First-principles data

According to r2SCAN meta-GGA, the V_Mo–O complex in molybdenum monophosphide (MoP) (P6̄m2, hexagonal) (remark: not checked against measurements) has a log₁₀(N_vac/N_host) for a trapped O fraction of 0.5 at T = 100 °C of -13.3, a log₁₀(N_vac/N_host) for a trapped O fraction of 0.5 at T = 400 °C of -7.8 and a log₁₀(N_vac/N_host) for a trapped O fraction of 0.5 at T = 800 °C of -5.3.

According to r2SCAN meta-GGA, the V_Zr–O complex in zirconium(IV) carbide (ZrC) (Fm3̄m, cubic) (remark: not checked against measurements; the lone vacancy reconstructs, with host C displaced off the lattice sites) has a log₁₀(N_vac/N_host) for a trapped O fraction of 0.5 at T = 100 °C of -58.8, a log₁₀(N_vac/N_host) for a trapped O fraction of 0.5 at T = 400 °C of -32.2 and a log₁₀(N_vac/N_host) for a trapped O fraction of 0.5 at T = 800 °C of -19.8.

At the PBEsol on rescaled r²SCAN geometries level, the V_Ti–O complex in Ti₂CN (I4₁/amd, tetragonal) (remark: not checked against measurements; the lowest interstitial has a host atom off its site, which may take a high barrier to reach; in the undisturbed crystal it would dissolve less, bind to vacancies much more strongly and perhaps move faster) shows a log₁₀(N_vac/N_host) for a trapped O fraction of 0.5 at T = 100 °C of -57.8, a log₁₀(N_vac/N_host) for a trapped O fraction of 0.5 at T = 400 °C of -32.0 and a log₁₀(N_vac/N_host) for a trapped O fraction of 0.5 at T = 800 °C of -20.1.

At the r²SCAN+rVV10 on rescaled r²SCAN geometries level, the V_N–O complex in niobium subnitride (Nb₂N) (P3̄1m, trigonal) (the lowest of the inequivalent N sites) (remark: not checked against measurements; includes the vacancy's move to another kind of site) shows a log₁₀(N_vac/N_host) for a trapped O fraction of 0.5 at T = 100 °C of -23.9, a log₁₀(N_vac/N_host) for a trapped O fraction of 0.5 at T = 400 °C of -13.4 and a log₁₀(N_vac/N_host) for a trapped O fraction of 0.5 at T = 800 °C of -8.5.